First-principles data

the Bethe-Salpeter equation for an X-ray absorption spectrum (on r2SCAN's bands) predicts that RuRbOF₅ (space group P1, No. 1) has a cross-section at the first peak of the O K edge by the Bethe-Salpeter equation of 6.74 Mb.